{"compound": "C₆H₁₂MnN₈O₄", "space_group": "No. 2", "method": "r2SCAN+rVV10 and HSE06", "highest longitudinal-optic (LO) polar mode frequency [cm^-1]": 3328}
{"compound": "PSe", "space_group": "No. 14", "method": "r2SCAN and r2SCAN+rVV10", "highest longitudinal-optic (LO) polar mode frequency [cm^-1]": 446}
{"compound": "bismoclite (bismuth chloride oxide)", "method": "r2SCAN and r2SCAN+rVV10", "highest longitudinal-optic (LO) polar mode frequency [cm^-1]": 542}
{"compound": "C₁₄H₂₄Cl₁₂MnN₈Nb₆", "space_group": "No. 225", "method": "r2SCAN+rVV10 and HSE06", "highest longitudinal-optic (LO) polar mode frequency [cm^-1]": 3172}
{"compound": "CsMo₂O₂(PO₄)(P₂O₇)", "space_group": "No. 13", "method": "r2SCAN+U and HSE06", "highest longitudinal-optic (LO) polar mode frequency [cm^-1]": 1264}
{"compound": "NaErS₂", "space_group": "No. 166", "method": "r²SCAN", "highest longitudinal-optic (LO) polar mode frequency [cm^-1]": 314}
{"compound": "Sr₃Ga₂N₄", "space_group": "No. 52", "method": "r²SCAN", "highest longitudinal-optic (LO) polar mode frequency [cm^-1]": 647}
{"compound": "SrMn(PO₄)₂", "space_group": "No. 12", "method": "r2SCAN+U and HSE06", "highest longitudinal-optic (LO) polar mode frequency [cm^-1]": 1194}
{"compound": "YAg₃S₃", "space_group": "No. 148", "method": "r²SCAN", "highest longitudinal-optic (LO) polar mode frequency [cm^-1]": 306}
{"compound": "Fe(H2PO4)2·2H2O", "space_group": "P21/c", "method": "r2SCAN+U+rVV10 and HSE06", "highest longitudinal-optic (LO) polar mode frequency [cm^-1]": 3411}
{"compound": "hexagonal yttrium hydroxide", "method": "r²SCAN", "highest longitudinal-optic (LO) polar mode frequency [cm^-1]": 3803}
{"compound": "Ba₅P₄", "space_group": "No. 62", "method": "r2SCAN and r2SCAN+rVV10", "highest longitudinal-optic (LO) polar mode frequency [cm^-1]": 368}
{"compound": "C₈H₁₄O₁₂Sr₂", "space_group": "No. 14", "method": "r2SCAN and r2SCAN+rVV10", "highest longitudinal-optic (LO) polar mode frequency [cm^-1]": 3639}
{"compound": "AgCO3", "space_group": "C2/c", "method": "r2SCAN and HSE06", "highest longitudinal-optic (LO) polar mode frequency [cm^-1]": 1508}
{"compound": "CsAg(NO₃)₂", "space_group": "No. 12", "method": "r²SCAN", "highest longitudinal-optic (LO) polar mode frequency [cm^-1]": 1516}
{"compound": "BiInS₃", "space_group": "No. 40", "method": "r2SCAN and r2SCAN+rVV10", "highest longitudinal-optic (LO) polar mode frequency [cm^-1]": 299}
{"compound": "potassium calcium bromide", "space_group": "No. 62", "method": "r2SCAN and r2SCAN+rVV10", "highest longitudinal-optic (LO) polar mode frequency [cm^-1]": 248}
{"compound": "bromine nitrate", "space_group": "No. 19", "method": "r2SCAN and r2SCAN+rVV10", "highest longitudinal-optic (LO) polar mode frequency [cm^-1]": 1607}
{"compound": "PtBe₅", "space_group": "No. 216", "method": "r²SCAN", "highest longitudinal-optic (LO) polar mode frequency [cm^-1]": 753}
{"compound": "yttrium carbodiimide", "space_group": "No. 12", "method": "r²SCAN", "highest longitudinal-optic (LO) polar mode frequency [cm^-1]": 2262}
{"compound": "AgSc(SeO₄)₂", "space_group": "No. 12", "method": "r²SCAN", "highest longitudinal-optic (LO) polar mode frequency [cm^-1]": 964}
{"compound": "calcium lanthanum sulfide", "space_group": "No. 122", "method": "r²SCAN", "highest longitudinal-optic (LO) polar mode frequency [cm^-1]": 314}
{"compound": "RbLaO2", "space_group": "R-3m", "method": "r²SCAN", "highest longitudinal-optic (LO) polar mode frequency [cm^-1]": 474}
{"compound": "Cs₂MgCl₄", "space_group": "No. 62", "method": "r2SCAN and r2SCAN+rVV10", "highest longitudinal-optic (LO) polar mode frequency [cm^-1]": 409}
{"compound": "BaVF₅", "space_group": "No. 19", "method": "r2SCAN+U and HSE06", "highest longitudinal-optic (LO) polar mode frequency [cm^-1]": 635}
{"compound": "K₂CrH₂F₈", "space_group": "No. 14", "method": "r2SCAN+U and HSE06", "highest longitudinal-optic (LO) polar mode frequency [cm^-1]": 3096}
{"compound": "Ba₂Cu₂US₅", "space_group": "No. 12", "method": "r2SCAN and HSE06", "highest longitudinal-optic (LO) polar mode frequency [cm^-1]": 342}
{"compound": "dilithium naphthalenedicarboxylate", "space_group": "No. 14", "method": "r2SCAN and r2SCAN+rVV10", "highest longitudinal-optic (LO) polar mode frequency [cm^-1]": 3206}
{"compound": "ScAs₃O₉", "space_group": "No. 9", "method": "r²SCAN", "highest longitudinal-optic (LO) polar mode frequency [cm^-1]": 1026}
{"compound": "BaSi(PO₄)₂", "space_group": "No. 12", "method": "r²SCAN", "highest longitudinal-optic (LO) polar mode frequency [cm^-1]": 1264}
{"compound": "SrHfN2", "space_group": "P4/nmm", "method": "r²SCAN", "highest longitudinal-optic (LO) polar mode frequency [cm^-1]": 775}
{"compound": "CsSnSe3", "space_group": "P-1", "method": "r2SCAN and r2SCAN+rVV10", "highest longitudinal-optic (LO) polar mode frequency [cm^-1]": 258}